Calculated properties

When orthorhombic LiSi2P3 [Cmc2_1, #36] (plane: (0 0 1), donors: 10, acceptors: 10, bias: 0.3, permittivity: 2.9) is calculated with Kwant, on bands from HSE06 with spin-orbit coupling (remark: for an indirect gap, without phonons, with a chosen permittivity of 2.9), the reverse tunneling current at V_R = 0.3 V is 3.5 log₁₀ of A/cm², the zero-bias tunneling resistance is 2.8 log₁₀ of Ω cm² and the forward-bias peak tunneling current is -5.51 log₁₀ of A/cm².
We ran Kwant, on bands from HSE06 with spin-orbit coupling on cubic PtIn6Ge2O9 [Fm-3m, #225] (donors: 40, acceptors: 10, bias: 0.3, permittivity: 13.4) (remark: with a chosen permittivity of 13.4) and found that its reverse tunneling current at V_R = 0.3 V is -0.5 log₁₀ of A/cm², its zero-bias tunneling resistance is 4 log₁₀ of Ω cm² and its forward-bias peak tunneling current is -6 log₁₀ of A/cm².